Formula; Space group; Functional; Remark; top zone-centre optical mode [cm-1]
Ba2Cu2O3; C2/m; r2SCAN; without LO-TO splitting; 765
hexagonal Cu1 Nd1 O2; P6₃/mmc; PBEsol; without LO-TO splitting; 719